Calculated properties

α-manganese monotelluride (P63/mmc) (biaxial ε∥ = -2%, (0001) plane) was studied in HSE, where its max. atomic spin moment ms equals 4.379 μB. As measured, unstrained MnTe (NiAs type, P63/mmc) has an ordered moment of 5 μB (for Mn). Within PET-OMAD-S (machine-learned potential), HgTlAlTe4 (I-4) is found to have a volume per atom of 33.0 Å^3/atom.